First-principles data

When an interstitial Li atom next to Ti replacing Hf in monoclinic HfO₂ (charge -1, spin 1, about C1 symmetry, nucleus: Hf with 7 O at 2.06 to 2.25 Å, 3.53 Å from the atom with the most spin) is calculated with DD-PBE0 on HSE06 geometries, the local spin population from Voronoi analysis is 0.004 electrons.
We ran DD-PBE0 on HSE06 geometries on Ga on Si's site next to S on C's site in 4H-SiC (space group P63mc) (4H polytype, charge 0, spin 1/2, on the hexagonal site of C and the hexagonal site of Si, about C1 symmetry, nucleus: Si with 4 C at 1.87 to 1.89 Å, 3.1 Å from the atom with the most spin) (remark: may not be the lowest state of this charge; the cell is far too small for this state; sensitive to the k-mesh) and found that its local spin population from Voronoi analysis is 0.016 electrons.